Simulation summary

Within DFT-r2SCAN, In4Sn4Bi (space group I4/mmm) is found to have a permittivity at 633 nm (ε1) of -41 and a permittivity at 633 nm (ε2) of 28.

orthorhombic YSc2Ag4Si4 (space group Immm, #71) was studied in DFT-r2SCAN, where its permittivity at 633 nm (ε1) equals 8.9 and its permittivity at 633 nm (ε2) equals 21.

Within DFT-r2SCAN, orthorhombic La2PtCuSn4 (space group Amm2, #38) is found to have a permittivity at 633 nm (ε1) of -1.3 and a permittivity at 633 nm (ε2) of 20.

Within DFT-r2SCAN, orthorhombic W2RuIr (space group Pmma, #51) is found to have a permittivity at 633 nm (ε1) of 2.2 and a permittivity at 633 nm (ε2) of 28.